{"compound": "cubic Cu2O", "space_group": "Pn-3m", "system": "Cl_O-N_O", "method": "HSE06", "remark": "Cl_O–N_O can rearrange into a lower defect", "binding energy (positive if they attract) (Fermi level at the valence band's top) [eV]": 0.50, "binding energy (positive if they attract) (Fermi level at mid-gap) [eV]": 1.05, "binding energy (positive if they attract) (between neutral defects) [eV]": 1.82}
{"compound": "(11-1) monoclinic Fe2(OH)3Cl surface", "space_group": "C2/m", "system": "top layer O2H2, then 2 Fe, from the bulk band edges", "method": "HSE06", "electron affinity [eV]": 2.0}